{"formula": "Cs3PoSe", "sg": "P-6, #174", "case": "As_Po defect (site 2 of 2), 1 in 6", "xc": "r²SCAN", "substitution energy [eV]": 2.66}
{"formula": "NiCoHf2", "sg": "P4/mmm, #123", "case": "Ti_Hf defect, 1 in 16", "xc": "MACE-MPA-0 (machine-learned potential)", "substitution energy [eV]": 0.19}
{"formula": "BiScSr2O6", "sg": "P21/c, #14", "case": "Y_Sr defect, 1 in 8", "xc": "r2SCAN+rVV10+SOC", "remark": "doubtful: it includes the strain energy of another functional's geometry", "substitution energy [eV]": -1.19}
{"formula": "RuB2", "sg": "Pmmn", "case": "V substituting for Ru, 1 in 8", "xc": "SevenNet-l3i5 (machine-learned potential)", "substitution energy [eV]": 0.00}
{"formula": "NiMoP", "sg": "Pnma, #62", "case": "Cr_Mo defect, 1 in 8", "xc": "PBEsol", "substitution energy [eV]": 0.18}
{"formula": "AlGa3N3As", "sg": "Cm, #8", "case": "In_Al defect (site 1 of 2), 1 in 4", "xc": "PBEsol", "remark": "doubtful: it relaxed to a cell whose proportions differ from the given one's by over 8%", "substitution energy [eV]": 2.28}
{"formula": "RhVTa2", "sg": "P42/mmc, #131", "case": "Ti_Ta defect, 1 in 16", "xc": "r2SCAN+SOC", "remark": "doubtful: it includes the strain energy of another functional's geometry", "substitution energy [eV]": -0.40}
{"formula": "GaTi4Ge7", "sg": "C2, #5", "case": "Pb_Ge defect (site 1 of 5), 1 in 28", "xc": "SevenNet-l3i5 (machine-learned potential)", "substitution energy [eV]": 1.38}
{"formula": "Rh3La7", "sg": "P63mc, #186", "case": "Ni_Rh defect, 1 in 12", "xc": "PBEsol", "remark": "doubtful", "substitution energy [eV]": 0.91}
{"formula": "Ba2Hf3O8", "sg": "C2/m", "case": "S substituting for O (site 1 of 3), 1 in 16", "xc": "PBEsol", "substitution energy [eV]": 2.87}
{"formula": "Sc3HfC2S2", "sg": "P3m1", "case": "P substituting for S (next to 3 Hf and 3 Sc), 1 in 8", "xc": "r²SCAN", "substitution energy [eV]": 1.41}
{"formula": "Cs3HSe2O8 phase III", "case": "Rb_Cs defect (9-fold site), 1 in 6", "xc": "SOGGA", "remark": "doubtful: it includes the strain energy of another functional's geometry", "substitution energy [eV]": 0.21}
{"formula": "L12 TiIr3", "sg": "Pm-3m", "case": "As substituting for Ir, 1 in 24", "xc": "vdW-DF2", "remark": "doubtful: it includes the strain energy of another functional's geometry", "substitution energy [eV]": 0.91}
{"formula": "Ru2SrO6", "sg": "P-31m, #162", "case": "Fe_Ru defect, 1 in 6", "xc": "r²SCAN", "remark": "doubtful: the cells may be in different spin or electronic states, so their differences needn't come from the stated change", "substitution energy [eV]": -2.79}
{"formula": "HfTaSe2Te2", "sg": "P2/m", "case": "Lu substituting for Hf, 1 in 4", "xc": "MACE-MPA-0 (machine-learned potential)", "remark": "doubtful: it includes the strain energy of another functional's geometry", "substitution energy [eV]": -0.58}
{"formula": "BiFr3", "sg": "Fm-3m, #225", "case": "Ge_Bi defect, 1 in 8", "xc": "r2SCAN+SOC", "remark": "doubtful: it includes the strain energy of another functional's geometry", "substitution energy [eV]": 2.51}
{"formula": "NaAsS2", "sg": "Cc, #9", "case": "Cl_S defect (4-fold site), 1 in 16", "xc": "PBEsol", "substitution energy [eV]": -0.02}
{"formula": "wolframite-type NbInO4", "case": "Sr_Nb defect, 1 in 4", "xc": "AM05", "remark": "doubtful: it includes the strain energy of another functional's geometry", "substitution energy [eV]": 8.16}
{"formula": "HP3-SiS2", "case": "Cr_Si defect, 1 in 8", "xc": "r²SCAN", "remark": "doubtful", "substitution energy [eV]": 1.98}
{"formula": "RuLaSi2", "sg": "P21/m, #11", "case": "Y_La defect, 1 in 8", "xc": "r2SCAN+SOC", "remark": "doubtful: it includes the strain energy of another functional's geometry", "substitution energy [eV]": -0.03}
{"formula": "ReNb3Se8", "case": "Ta_Nb defect (site 3 of 3) in a sheet, 1 in 9", "xc": "r²SCAN", "remark": "doubtful: the cell isn't fully relaxed", "substitution energy [eV]": 0.19}
{"formula": "Si-III", "case": "Ru_Si defect, 1 in 64", "xc": "LDA", "remark": "doubtful: it includes the strain energy of another functional's geometry", "substitution energy [eV]": 0.20}
{"formula": "CuAg2PSe4", "sg": "I-4, #82", "case": "Ge_P defect, 1 in 5", "xc": "optB88-vdW", "remark": "doubtful: it includes the strain energy of another functional's geometry", "substitution energy [eV]": -0.63}
{"formula": "Ir5Ta4", "sg": "I4/mmm, #139", "case": "Cu_Ir defect (next to 6 Ir and 6 Ta), 1 in 15", "xc": "optPBE-vdW", "remark": "doubtful: it includes the strain energy of another functional's geometry", "substitution energy [eV]": 1.59}